orthorhombic ordered Mg0.25Zn0.75O in Pmm2, neutral Zn vacancy (V_Zn) (site 2 of 2), 32-atom cell, chemical potentials of the pure elements / PBE / defect formation energy 5.48 eV
RuO2 in Pa-3, (110) surface, 6.8 Å film / PBEsol / density of states within about 0.2 eV of the Fermi level 0.613 states/eV per atom
(100)-oriented orthorhombic ordered Cd0.2Hg0.8S surface in Imm2, film 6.2 angstroms in thickness / LDA (remark: doubtful: it includes the strain energy of another functional's geometry) / surface energy 0.48 J/m2
InAl5P6 in P3m1 / PBEsol / lattice constant a 3.915 Å / lattice constant c 19.19 Å
hexagonal ordered In0.5Ga0.5S in P-6m2, Cd substitutional on In (Cd_In), substituted fraction x = 1/8 / PBE+D3(BJ) (remark: doubtful) / net spin moment of the cell 0.182 μB / largest spin moment on one atom 0.014 μB
orthorhombic LaTaO4 (lanthanum orthotantalate) in Cmc21, neutral La self-interstitial (La_i), 24-atom cell, chemical potentials of the pure elements / PBE (remark: doubtful: it includes the strain energy of another functional's geometry) / defect formation energy 5.04 eV
periclase (magnesium monoxide), (110)-oriented surface, film 7.5 angstroms in thickness / PBE / ionization energy 4.62 eV; vs observed: MgO (Fm-3m): ionisation energy = 6.7 eV (MIES)
(11-20)-oriented hexagonal hafnium diboride surface, film 6.3 angstroms in thickness / r2SCAN / work function 4.26 eV; vs observed: HfB2 (P6/mmm): work function = 3.83 eV
(100)-oriented tetragonal Bi2LaLi surface in P4/nmm, film 9.1 angstroms in thickness / PET-OMat-S (machine-learned potential) / surface energy 0.71 J/m2
BaMgC2O6 in R-3m, (11-20) surface, 7.5 Å film / PBE0@PBE / calculated smallest direct gap 6.513 eV
trigonal Zn3HgCd2Se3Te3 in P31m / PET-OMAD-S+D3(BJ) (machine-learned potential) / energy of formation -0.30 eV/atom
hexagonal Ti3AlC2 (titanium aluminium carbide 312) in P63/mmc, vanadium substitutional on Ti (3-fold site), substituted fraction x = 1/24 / PBEsol / substitution energy 0.35 eV
tetragonal Al4CuIr in I422 / PBE / lattice constant a 6.075 Å / lattice constant c 5.008 Å / density 6.536 g/cm³ / mean distance to the nearest neighbour 2.569 Å / shortest distance between two atoms 2.504 Å
TiP-type zirconium monoarsenide, Si substitutional on As (Si_As) (site 2 of 2), substituted fraction x = 1/16 / r2SCAN (remark: doubtful: it includes the strain energy of another functional's geometry) / substitution energy 1.32 eV
cubic ordered Si0.625Ge0.375 in P-43m, Ga substitutional on Si (Ga_Si) (next to 3 Ge and 1 Si), substituted fraction x = 1/20 / PBEsol / lattice constant a 5.518 Å / mean distance from the doped site to its 4 nearest neighbours 2.413 Å / change in volume per atom 0.385 %
ZrSnTeSSe2, two-dimensional crystal / r2SCAN / density of states within about 0.4 eV of the Fermi level 0.173 states/eV per atom
(10-10)-oriented rhombohedral LaNaTe2 surface in R-3m, film 7.9 angstroms in thickness / SCAN / calculated band gap 1.90 eV
(100)-oriented orthorhombic NbVO4 surface in Imm2, film 3.9 angstroms in thickness / PBEsol / electron affinity 3.96 eV
hexagonal Y2Ca2CAs2 in P-6m2 / PET-OMat-S (machine-learned potential) / elastic constant C44 26.35 GPa
orthorhombic TiZr2N3 in Immm / MACE-MPA-0 (machine-learned potential) / shear modulus (Hill average) 126.3 GPa / Young's modulus (Hill average) 323.5 GPa
ThSiO4 (thorium(IV) silicate), slab cut parallel to the (110) plane, thickness ~13 Å, S replacing the outermost O atoms / r2SCAN / calculated smallest direct gap 2.535 eV
trigonal WSSe in P-3m1, two-dimensional crystal, 2-layer / PBEsol / mean electron mass 0.55 m_e
tetragonal LuNi2B2C (lutetium nickel borocarbide) in I4/mmm, (100)-oriented surface, film 5.1 angstroms in thickness / LDA / work function 4.55 eV
triclinic Zn4CdMgO6 in P1, neutral F interstitial (F_i), 24-atom cell, chemical potentials of the pure elements / PBE / defect formation energy -0.16 eV
Ga4AlN3P2 in R3m, (11-20) surface, 5.1 Å film / r2SCAN / electron affinity 4.16 eV
monoclinic SnGeSSe3 in Cm, two-dimensional crystal, 4-layer / HSE06@PBE (remark: doubtful) / ionization energy 6.46 eV
(10-10)-oriented alpha-ditantalum carbide surface in P-3m1, film 10.7 angstroms in thickness / PBEsol / density of states within about 0.2 eV of the Fermi level 0.706 states/eV per atom
trigonal Ga3InAl2N6 in P31m / PBE / hole mass (harmonic mean over directions) 0.503 m_e
cuprite (red copper oxide), Ni substitutional on Cu (Ni_Cu), substituted fraction x = 1/16 / AM05 / net spin moment of the cell 0.975 μB / largest spin moment on one atom 0.522 μB
Sc2GaAlO6 in R3, Zr substituting for Sc (site 2 of 2), 1 in 8 / PBE / net spin moment of the cell 1 μB / largest spin moment on one atom 0.259 μB
(10-10)-oriented hexagonal rhenium diboride surface, film 7.5 angstroms in thickness / PBEsol / work function 4.95 eV
rhombohedral GaAlAsBi in R3m / PET-OMat-S (machine-learned potential) / elastic constant C44 24.40 GPa